{"compound": "PbCdSeTe", "space_group": "P-4m2, No. 115", "method": "DFT-PBEsol", "hole mass (harmonic mean over directions) [m_e]": 0.567}
{"compound": "Ga2Al3PAs4", "space_group": "Imm2", "method": "GW (G₀W₀@r2SCAN)", "calculated smallest direct gap [eV]": 2.140}
{"compound": "Pt7Al", "space_group": "Fm-3m", "system": "at 4 GPa", "method": "PET-OMAD-S (machine-learned potential)", "volume [Å³/atom]": 14.6}
{"compound": "SrCuO2", "space_group": "Cmmm, No. 65", "method": "SevenNet-l3i5 (machine-learned potential)", "bulk modulus [GPa]": 98}